We ran DFT-PBEsol on NaBa$_3$P (space group P6$_3$/mmc, No. 194) and found that its density of states within about 0.4 eV of the Fermi level is 1.115 states/eV per atom.
When TaW$_3$SSe$_7$ (space group Cm, No. 8) is calculated with DFT (LDA) (remark: doubtful: the cell's symmetry or starting geometry may have kept it from a lower structure), the density of states within about 0.4 eV of the Fermi level is 0.278 states/eV per atom.
We ran r²SCAN+rVV10 on a Ni substitutional on Pt (site 3 of 4) in Pt$_9$Pd$_2$Au (space group P4/mmm, No. 123) (1 in 36) and found that its density of states within about 0.4 eV of the Fermi level is 1.307 states/eV per atom, its spin polarisation near the Fermi level is -10.40 % and its largest spin moment on one atom is 1.141 μB.
We ran DFT-HSE06 on a neutral Sb-site vacancy (next to 2 Ba, 3 Ga and 1 Sn) in BaGaSnSb$_3$ (space group P2$_1$/m, No. 11) (24-atom cell) and found that its density of states within about 0.4 eV of the Fermi level is 0.291 states/eV per atom.
We ran DFT-r2SCAN on TaMoRuPt (space group Pmmm, No. 47) and found that its density of states within about 0.4 eV of the Fermi level is 0.710 states/eV per atom.
We ran HSEsol on an Ag substitutional on Au (site 1 of 4) in Au$_4$In$_3$Sn$_3$ (space group P3m1, No. 156) (1 in 12) and found that its density of states within about 0.4 eV of the Fermi level is 0.312 states/eV per atom.
We ran DFT-r2SCAN on Nb$_4$Mo$_8$IrRh$_3$ (space group Cm, No. 8) and found that its density of states within about 0.4 eV of the Fermi level is 1.027 states/eV per atom and its energy of mixing from NbMo2Ir and NbMo2Rh in the Ama2 structure is -0.722 meV/atom.
When a Sr substitutional on Ba in Ba$_6$Pt$_2$Au (space group P-31m, No. 162) (1 in 18) is calculated with r²SCAN+SOC, the density of states within about 0.4 eV of the Fermi level is 0.667 states/eV per atom.
When Ge substituting for Si (next to 4 Hf, 2 Si and 3 Zr) in HfZrSi2 (space group Amm2) (1 in 12) is calculated with DFT-r2SCAN, the density of states within about 0.4 eV of the Fermi level is 0.303 states/eV per atom.
We ran DFT (LDA) on YAg$_7$Al$_5$ (space group C2, No. 5) and found that its density of states within about 0.4 eV of the Fermi level is 0.296 states/eV per atom.
When Mg substituting for Sc in ScTiNi (space group P-62m) (1 in 9) is calculated with HISS, the density of states within about 0.4 eV of the Fermi level is 0.470 states/eV per atom.
When a K substitutional on Sr in Ba$_2$SrGe$_6$ (space group Immm, No. 71) (1 in 4) is calculated with r²SCAN+SOC, the density of states within about 0.4 eV of the Fermi level is 0.273 states/eV per atom.
When Ca$_2$PtAl$_3$ (space group R-3m, No. 166) is calculated with MS-B86bl, the density of states within about 0.4 eV of the Fermi level is 0.442 states/eV per atom.
We ran HSE12 on PtPdSi (space group Pnma, No. 62) and found that its density of states within about 0.4 eV of the Fermi level is 0.134 states/eV per atom.
We ran r²SCAN+rVV10 on neutral antisite Pt on the Mn sublattice (site 2 of 2) in Mn$_3$PtN (space group P-4m2, No. 115) (40-atom cell) and found that its density of states within about 0.4 eV of the Fermi level is 0.397 states/eV per atom, its spin polarisation near the Fermi level is -1.42 %, its net spin moment of the cell is 4.353 μB and its largest spin moment on one atom is 3.442 μB.
When a neutral Zn-site vacancy (next to 4 Sc and 4 Zn) in ScAgZn$_2$ (space group F-43m, No. 216) (32-atom cell) is calculated with DFT-HSE06, the density of states within about 0.4 eV of the Fermi level is 0.368 states/eV per atom.
We ran MS-PBEl on a neutral N vacancy (site 7 of 7) in Zr3Nb4N7 (space group Cm) (42-atom cell) and found that its density of states within about 0.4 eV of the Fermi level is 0.312 states/eV per atom.
When Al substituting for Mg (12-fold site) in Mg6ZnIn2 (space group P-62m) (1 in 18) is calculated with rev-vdW-DF2, the density of states within about 0.4 eV of the Fermi level is 0.361 states/eV per atom.
We ran mBEEF on a C substitutional on N (next to 3 Ta and 3 Ti) in Ti$_3$TaAl$_2$N$_2$ (space group P3m1, No. 156) (1 in 8) and found that its density of states within about 0.4 eV of the Fermi level is 0.392 states/eV per atom.
When TaCo$_2$Al$_5$ (space group P2/m, No. 10) is calculated with HISS, the density of states within about 0.4 eV of the Fermi level is 0.298 states/eV per atom.
We ran DFT-HSE06 on WPt$_3$ (space group P6$_3$/mmc, No. 194) and found that its density of states within about 0.4 eV of the Fermi level is 0.444 states/eV per atom.
When purple plague (AuAl$_2$) is calculated with BEEF-vdW (remark: doubtful), the density of states within about 0.4 eV of the Fermi level is 0.339 states/eV per atom.
We ran DFT-r2SCAN on neutral interstitial C in La$_2$IrPt$_3$Si$_4$ (space group P-4m2, No. 115) (40-atom cell) and found that its density of states within about 0.4 eV of the Fermi level is 0.419 states/eV per atom.
When a neutral P-site vacancy in Sr$_2$Pd$_5$P$_2$ (space group P4/mmm, No. 123) (36-atom cell) is calculated with BEEF-vdW, the density of states within about 0.4 eV of the Fermi level is 0.373 states/eV per atom.
When L12 Pt$_3$In is calculated with HSEsol, the density of states within about 0.4 eV of the Fermi level is 0.537 states/eV per atom.
We ran DFT-HSE06 on a Ti substitutional on Cu in θ-Al$_2$Cu (12.5% Ti) and found that its density of states within about 0.4 eV of the Fermi level is 0.317 states/eV per atom.
When Ag12AlSn3 (space group P4/mmm) is calculated with DFT-r2SCAN (remark: doubtful), the density of states within about 0.4 eV of the Fermi level is 0.263 states/eV per atom.
We ran DFT-PBEsol on Y$_8$RuIrSe$_6$ (space group Immm, No. 71) and found that its density of states within about 0.4 eV of the Fermi level is 0.575 states/eV per atom and its energy of mixing from Y4IrSe3 and Y4RuSe3 in the Cmmm structure is 1.297 meV/atom.
We ran HSEsol on an Al substitutional on Ni in Ta$_5$Ni$_4$P$_4$ (space group P-1, No. 2) (1 in 8) and found that its density of states within about 0.4 eV of the Fermi level is 0.253 states/eV per atom.
We ran DFT-r2SCAN on Y$_6$RhZn (space group C2/m, No. 12) and found that its density of states within about 0.4 eV of the Fermi level is 1.163 states/eV per atom.
We ran r²SCAN+D4 on SrAu$_4$Sb (space group F-43m, No. 216) and found that its density of states within about 0.4 eV of the Fermi level is 0.334 states/eV per atom.
We ran MS0 on an Au substitutional on Pt (next to 6 Mg and 3 Sc) in MgScPt (space group P31m, No. 157) (1 in 18) and found that its density of states within about 0.4 eV of the Fermi level is 0.706 states/eV per atom.